Simulation summary

Cl9 Cs3 P2 in P3̄m1, #164 | r2SCAN+rVV10 | ΔHf: -1.51 eV atom⁻¹
NbFe3B2 in Cmmm | r2SCAN | ΔHf: -0.16 eV atom⁻¹
In3 Ir1 Pd2 in Cmmm, #65 | r2SCAN | ΔHf: -0.41 eV atom⁻¹
K3Pr2HoTe6 in C2/m | r2SCAN+rVV10 | ΔHf: -1.66 eV atom⁻¹
Ga3 La2 Si1 in Fmmm, #69 | r2SCAN | ΔHf: -0.83 eV atom⁻¹
ZrNbAs in Pnma | r2SCAN | ΔHf: -0.99 eV atom⁻¹
Li2CaCeCl8 in P-1 | r2SCAN+rVV10 | ΔHf: -2.32 eV atom⁻¹
B2 In5 Pt6 in P6̄2m, #189 | r2SCAN | ΔHf: -0.50 eV atom⁻¹
Ge3 La2 P1 Ru4 in P4mm, #99 | r2SCAN | ΔHf: -0.85 eV atom⁻¹
Mo5 V1 W6 in Immm, #71 | r2SCAN | ΔHf: -0.04 eV atom⁻¹
Co2 Ni9 Zn1 in P4/mmm, #123 | r2SCAN | ΔHf: -0.04 eV atom⁻¹
Ba2 F8 Po1 in Imm2, #44 | r2SCAN | ΔHf: -3.40 eV atom⁻¹
C₂₂H₂₇Cl₂NSn in C2, #5 | r2SCAN+rVV10 | ΔHf: -0.09 eV atom⁻¹
CaV2Ga4 in I4/mmm | r2SCAN | ΔHf: -0.44 eV atom⁻¹
Cd1 Cl8 Tl6 in Fm3̄m, #225 | r2SCAN+rVV10 | ΔHf: -1.22 eV atom⁻¹
Ca3Co2Si4O14 in Cm | r2SCAN+U | ΔHf: -2.79 eV atom⁻¹
Al1 Sr1 Zn2 in Pnma, #62 | r2SCAN | ΔHf: -0.26 eV atom⁻¹
Cs1 Lu1 P2 Se7 in C2, #5 | r2SCAN+rVV10 | ΔHf: -0.82 eV atom⁻¹
Lu2 Ni12 P7 in P6̄, #174 | r2SCAN | ΔHf: -0.80 eV atom⁻¹
Ag2 Ba8 P1 in C2/m, #12 | r2SCAN | ΔHf: -0.35 eV atom⁻¹
Al1 Cr1 Se3 in P2₁/m, #11 | r2SCAN+rVV10 | ΔHf: -0.88 eV atom⁻¹
Ag1 Au2 La2 in P4/mbm, #127 | r2SCAN | ΔHf: -0.72 eV atom⁻¹
C₈H₁₆Ba₂O₁₄ in P1̄, #2 | r2SCAN+rVV10 | ΔHf: -1.18 eV atom⁻¹
Ag2 Cu1 O6 Pt2 in C2/m, #12 | r2SCAN | ΔHf: -0.51 eV atom⁻¹